Simulation summary

crystal	symmetry	case	functional	remark	result
CH3/Si(111) (1 ML, atop)	-	Xe atom (no bond to the surface) of reacted XeF2 (split into Xe (with no bond to the surface), CH3F (with CH3 from the slab, with no bond to the surface) and F (on Si)), adsorption density 0.87 nm⁻²	r2SCAN+rVV10	other products may be lower	vertical position with respect to the top non-H surface atom prior to adsorption 3.0 Å
AlOF (amorphous)	-	ligand transfer F* + Ga(CH3)3 → CH3* + GaF(CH3)2, which hands CH3 to a top Al atom (originally bonded to 4 F and 2 O), periodic surface cell, 1.39 nm² in area	RPBE//r2SCAN+rVV10	r2SCAN+rVV10 missed its lab check on barriers; a higher saddle may lie on the way; a lower path may exist; one site of one small amorphous model; the barrier may be largely the molecule's release from another site; the starting site has a lower form	energy barrier from the adsorbed state 0.76 eV; apparent activation barrier relative to the separated reactants 1.09 eV; reverse barrier height referenced to the adsorbed products 0.09 eV
(La, Ga) co-substituted perovskite BaTiO3 (1 La on Ba sites and 1 Ga on Ti sites per 8 formula units)	-	single SQS, zero stress, space group R3m	r2SCAN+rVV10	not checked against measurements	average distance from Ba to its bonded neighbors 2.824 Å; shortest Ba–X bond (X = any bonded atom) 2.755 Å; effective number of nearest neighbors around Ba 11.9; Δr_max(Ba) from the ideal site 0.08 Å; average distance from La to its bonded neighbors 2.708 Å; shortest La–X bond (X = any bonded atom) 2.574 Å
A-type La2O3	-	Si incorporated on the La sublattice adjacent to an interstitial H atom, charge +2, atom: Si with 4 O at 1.65 to 1.67 Å, part of the defect	PBEsol ΔSCF on r2SCAN geometries	such values missed their lab check; the frozen core may make Si's shifts 10 to 20% too large	Si 2p binding energy minus that of silicon substituting for lanthanum in charge state +1 0.11 eV
MgZn7Se8	F-43m	Re on Mg's site, an ordered alloy	r²SCAN	the spin is unsure	number of unpaired electrons per defect of charge +3 2; number of unpaired electrons per defect of charge +2 1; number of unpaired electrons per defect of charge +1 0.0; on-site magnetic moment of Re in the +3 charge state, integrated over the PAW sphere 1.38 μ_B; on-site magnetic moment of Re in the +2 charge state, integrated over the PAW sphere 0.74 μ_B
bilayer of GaSe-type GaInS2 (S-Ga-In-S from the bottom) in AbbA BccB stacking	-	stacking sequence read from the bottom up, capital letters denote anions	optB86b-vdW	not checked against measurements	vertical distance between the nearest atomic planes of adjacent layers 3.018 Å; electrostatic potential difference (vacuum above minus vacuum below) -680.5 mV; interlayer C-mode frequency (rigid-layer approximation) 15.9 1/cm; wavenumber of the rigid-layer breathing mode 28.2 1/cm
gaseous MoCl3I	-	name: trichloroiodomolybdenum	binary-encounter-Bethe (BEB) theory on G0W0 levels//ωB97X-D3(BJ)	not checked against measurements	Maxwellian electron-impact ionization rate coefficient at T_e = 2 eV 6.3e-16 m³/s; Maxwellian electron-impact ionization rate coefficient at T_e = 3 eV 5.1e-15 m³/s; Maxwellian electron-impact ionization rate coefficient at T_e = 5 eV 3.2e-14 m³/s; Maxwellian electron-impact ionization rate coefficient at T_e = 10 eV 1.6e-13 m³/s
cubic BaF2	Fm-3m, #225	fluorite structure, uniaxial tension along [100], all other stress components relaxed	r²SCAN	on a k-mesh that may miss the band edges	theoretical band-gap energy at 12.5% tensile elongation 6.68 eV; theoretical band-gap energy at 15% tensile elongation 6.44 eV
bare monoclinic ZrO2(001)	-	ordered monolayer of the carboxylic acid C9H18O2 (R-COOH → RCOO* + H*, R = octyl, H* on a surface anion), 2.48 molecules per nm², 2 per cell	rev-vdW-DF2	this kind of calculation missed its lab check; such changes were mostly too negative; the surface may rebuild to a lower form; includes a rearrangement of the surface	work function shift ΔΦ on coating (vacuum-level step, excluding band bending) -1.43 eV
near-interface Ge vacancy, HfO2/SiO2 on (001) Si0.75Ge0.25 strained to the Si lattice	-	IF 4, lower (001) Si0.75Ge0.25 face against SiO2, depth 7.3 Å in Si0.75Ge0.25, NN: 1 Ge, 3 Si	HSE06	one site in one model; one charge is only metastable; a nearby site is lower; a lower state of another sort isn't counted; not converged with the cell's size; this method missed its lab check	ε_vert(+2→+1) − E_VBM(Si0.75Ge0.25) -0.16 eV; relaxation energy after the vertical transition from charge +2 to +1 0.18 eV; mass-weighted atomic displacement on charge capture or emission, ΔQ (+2/+1) 2.5 amu^½ Å
entrance-channel complex of gas-phase protonolysis, SnCl2 + CH3CH(CH3)OH → Sn(CH3CH(CH3)O)Cl + HCl	-	multiplicity = 1	ωB97X-D3(BJ)	-	H-Cl bond distance (bond that forms during the reaction) 2.51 Å; bond order (Mayer) of the H–Cl bond formed on going from reactants to products 0.05
bond scission in SiBr3CH3* yielding SiBr2CH3* + Br* on hexagonal MoSi2(10-11) terminated by Si atoms	-	-	optB88-vdW//rev-vdW-DF2	the same calculation in rev-vdW-DF2 missed its lab check; the surface itself rearranges	intrinsic activation energy of the surface step, from the adsorbed reactant 0.76 eV; saddle-point energy with respect to the gaseous reactant 0.08 eV
the reaction Ni(CH2CHCH2)(Cp)* → Ni(CH2CHCH2)* + (Cp)* on Ni-terminated δ-Ni2Si(100) (axes b < a < c) precovered with 3.8 Cl per nm²	-	1.05 nm² cell	RPBE//rev-vdW-DF2	the layer rearranges into a higher form than its reference, and a lower one may exist; close to its periodic image, so may depend on the cell's size; DFT didn't follow the whole path; the reactant is unbound in this method, so this means little	intrinsic activation energy of the surface step, from the adsorbed reactant 0.31 eV
tetragonal TiAl3	I4/mmm, #139	freestanding (112) thin film (t = 2.97 nm), D0₂₂ structure, 13 atomic layers, 300 K, current along [11-1]	RPBE on rescaled r2SCAN geometries	not checked against measurements; functionals differ widely on its moments	ballistic electrical conductance per unit transverse length 13.8 G₀/nm; G_ballistic/A 0.355 ×10¹⁵ S/m²; bulk-normalized ballistic conductance per area 0.706; σ/σ_bulk in the constant relaxation time approximation with τ = τ_bulk 0.467
cubic TiN	Fm-3m, #225	In incorporated on the Ti sublattice, chemical potentials bounded by the elemental phases or spontaneous vacancy formation, competing compounds not considered	RPBE on r2SCAN geometries	not checked against measurements	In impurity formation energy in the Ti-rich limit, referenced to bulk In 4.98 eV; In impurity formation energy in the N-rich limit, referenced to bulk In 3.22 eV
reaction MoH2Cp2* + O* → MoH2(cyclo[CCHCHCHCH])(Cp)* + OH* on Mo(110) precovered with 6.8 O per nm²	-	slab area 1.75 × 10⁻¹⁴ cm² per cell	rev-vdW-DF2	-	zero-point energy correction to the forward activation energy -0.09 eV
amorphous Ga-Zn oxide (Ga:Zn = 1:1)	-	Zn atom (bonded to 4 O; 2.11 Å from the defect) at an O vacancy with one H 4.0 Å away (charge -1; as H on metal; the missing O was bonded to 2 Ga and 2 Zn; the metals nearest to the vacant site are Ga at 1.3 Å, Zn at 1.8 Å, Zn at 2.1 Å, Zn at 3.2 Å and Zn at 3.4 Å)	r²SCAN	such values missed their lab check; a learned potential made the glass; metals trap two of the electrons	C_Q (e²qQ/h) of ⁶⁷Zn -16.6 MHz; asymmetry parameter of the nuclear quadrupole interaction 0.57
TiB2	P6/mmm	dissolved Au, rich limits set by the pure elements or spontaneous vacancies, ignoring other compounds	PBEsol on r2SCAN geometries	the same calculation in r2SCAN missed its lab check; may not be converged with the cell's size; this route is in doubt	activation energy for Ti-vacancy-mediated diffusion at equilibrium under Ti-rich conditions, referenced to the most stable site 12.82 eV; equilibrium activation energy Q for diffusion via Ti vacancies in the B-rich limit, measured from its lowest-energy site 7.08 eV
amorphous HfO2 between TiN(001) electrodes	-	O atom (bonded to 2 Hf at 1.90 to 1.97 Å with an angle of 132°; 2.3 Å from the defect's centre; 2.3 Å into the amorphous HfO2 from the electrode's outer plane) at a Ti vacancy (in the electrode's outer plane) in a stack	PBEsol ΔSCF on r2SCAN geometries	atoms' shifts narrowly missed their lab check; one small model of the interface; the stack has a lower, rebuilt form	O 1s binding energy shift with respect to the same atom without the defect -0.63 eV; O 1s chemical shift due to initial-state effects, relative to the same atom in the defect-free system -0.81 eV; final-state (screening) contribution to the O 1s binding energy shift relative to the same atom in the defect-free structure 0.18 eV
carbon substituting for oxygen together with added fluorine near the amorphous Al2O3/amorphous InGaZnO4 interface	-	1.2 Å from interface 1 on the amorphous InGaZnO4 side	HSE06	one site in one model; includes a wider rearrangement of the stack; its depth differs with its charge; not checked against measurements	energy required to remove the F atom to a free neutral atom at fixed defect charge 0 3.87 eV
β-Si3N4(0001) with 6.0 NH2 and 6.0 NH per nm²	-	reaction N-Zr(NEtMe)3* + NH3 → N-Zr(NH2)(NEtMe)2* + HNEtMe (co-reactant's ligand exchange; following N-H* + Zr(NEtMe)4 → N-Zr(NEtMe)3* + HNEtMe; the grafted Zr is bonded to one NH and one NH2 of the surface), 1.50 nm² cell	transition-state theory on HSE06-D3(BJ)//r2SCAN+rVV10	r2SCAN+rVV10 missed its lab check on barriers	log₁₀ of the rate of crossing the barrier from the gas, per free site, in s⁻¹, at p = 1 Torr and T = 100 °C 0.0; log₁₀ of the rate of crossing the barrier from the gas, per free site, in s⁻¹, at p = 1 Torr and T = 200 °C 0.6; log₁₀ of the rate of crossing the barrier from the gas, per free site, in s⁻¹, at p = 1 Torr and T = 300 °C 0.9; log₁₀ of the rate of crossing the barrier from the gas, per free site, in s⁻¹, at p = 1 Torr and T = 400 °C 1.2; log10 of the rate coefficient in s⁻¹ for crossing the barrier out of the adsorbed state at 100 °C 2.1; log10 of the rate coefficient in s⁻¹ for crossing the barrier out of the adsorbed state at 200 °C 4.4
reaction cyclo[CCCHCHCH]* → CHCHCCCH* on Co/Si-terminated CoSi(100) precovered with 16.2 Si per nm²	-	slab area 1.17 × 10⁻¹⁴ cm² per cell	optB88-vdW//rev-vdW-DF2	the same calculation in rev-vdW-DF2 missed its lab check on clean surfaces' barriers; the surface itself rearranges; the layer rearranges into a lower form than its reference; the barrier may be far too high, as the path may not begin at the reactant's lowest pose; the layer is metastable	intrinsic activation energy of the surface step, from the adsorbed reactant 2.26 eV
Al(C2H5)2Cp adsorbed on Al/Ru-terminated RuAl(110)	-	-	detailed balance with unit sticking on r2SCAN+rVV10//rev-vdW-DF2	the same calculation in rev-vdW-DF2 missed its lab check on binding energies; an adsorbate's ring lies on the surface, and has nearly left its metal; the slab's lower magnetic state isn't used	lg(k_des/s⁻¹) at T = 200 °C -17.7; lg(k_des/s⁻¹) at T = 300 °C -10.9; lg(k_des/s⁻¹) at T = 400 °C -6.2
corundum (Al2O3)	-	W incorporated on the Al sublattice, net magnetization 3 μB (q = 0), 2 μB (q = -1)	r²SCAN	a lower state was found; such energies were too low in their lab check	vertical excitation energy from the defect level to the CBM, initial charge state -1 2.30 eV; vertical emission energy for recombination of a valence band hole with the defect in charge state -1 4.85 eV
SiH3SiHSiH3 adsorbed on the Si-terminated Mo3Si(110) surface pre-covered by 14.8 F nm⁻²	-	slab area 1.35 × 10⁻¹⁴ cm² per cell	optB88-vdW//rev-vdW-DF2	the same calculation in rev-vdW-DF2 missed its lab check on clean surfaces; the surface itself rearranges; the layer rearranges into a lower form than its reference; an adsorbate has partly split; may include a further rebuilding of the surface	shift in adsorption energy vs. the clean surface (positive if weaker) 1.99 eV
Sc2O3 in the amorphous state	-	one Kr atom, at one cell's bottleneck, in a ring of 5 Sc and 5 O atoms, centred 1.29 Å from the nearest atom of the undisturbed glass, closest contact Kr to O 2.54 Å	rev-vdW-DF2 on r2SCAN+rVV10 geometries	not checked against measurements; a learned potential made the glass; bonds of the glass change; a lower path may be missing	permeation barrier (highest point on the lowest-barrier path through the glass, relative to the free gas) 5.80 eV; diffusion barrier (highest point on the lowest-barrier path through the glass, relative to the lowest-energy site) 2.88 eV
SiHCl3 + bare rutile TiO2(110) system	-	undissociated, 0.87 molecules/nm²	rev-vdW-DF2//r2SCAN+rVV10	not checked against measurements; depends on the slab's thickness; at best metastable, as a reacted form is lower in r2SCAN+rVV10	E_ads (negative for stable adsorption) -0.67 eV
cubic Y2O3	Ia-3	Ni on Y's site, charge 0, spin 1/2, on the Y site with 6 O at a mean 2.28 Å, about Ci symmetry, nucleus: Y with 6 O at 2.24 to 2.33 Å, 3.96 Å from the atom with the most spin, mean of 2 alike	r2SCAN on HSE06 geometries	hardly checked against measurements for such a metal; the isotropic part lacks core polarization	A_iso(⁸⁹Y) 0.91 MHz; ⁸⁹Y uniaxial hyperfine constant (A∥ − a_iso)/2 0.29 MHz
SiHCl3* → SiHCl2* + Cl* on a RuSi(110) slab (CsCl type, Ru/Si-terminated) with a preadsorbed Si coverage of 14.4 nm⁻²	-	slab area 0.97 × 10⁻¹⁴ cm² per cell	RPBE//rev-vdW-DF2	not checked against measurements; the surface itself rearranges	Δ_rE for separately adsorbed species -0.48 eV
vacant O site near the junction of GeO2 with the (111) surface of Ge	-	0.6 Å from interface 1 in a-GeO2, coordinated by 2 Ge	r²SCAN	one site in one model; one charge is only metastable; the same calculation in HSE06 missed its lab check	ε(+1/0) − E_VBM, Ge -1.49 eV; ε(0/-1) − E_VBM, Ge 0.74 eV; ε(-1/-2) − E_VBM, Ge 0.81 eV
amorphous In-Ga-Zn-O (In:Ga:Zn = 3:1:2)	-	O atom (bonded to 2 In and 2 Zn; 3.05 Å from the defect) at an O vacancy holding one H (charge +1; as H on metal; the missing O was bonded to 1 In and 2 Zn; nearest metals Zn at 1.9 Å, Zn at 2.0 Å, In at 2.1 Å, In at 3.3 Å and Ga at 3.4 Å)	HSE06 on r2SCAN geometries	such values missed their lab check; a learned potential made the glass	C_Q(¹⁷O) 2.95 MHz
uncovered (0001) face of cobalt	-	surface Co atom (bonded to 9 Co, and to O of the adsorbate; 0.1 Å below the adsorbate-free surface's top heavy atom; one of 2 alike) beside intact adsorbed MoOCl4, adsorption density 1.19 nm⁻²	r2SCAN on r2SCAN+rVV10 geometries	at best metastable, as a reacted form is lower	ground-state q_Bader(Co) 0.16 e; Co Bader charge (core-hole state, incl. hole charge) 0.04 e; ground-state spin moment localized on Co 1.77 μ_B; local spin magnetic moment on Co in the core-hole state 0.47 μ_B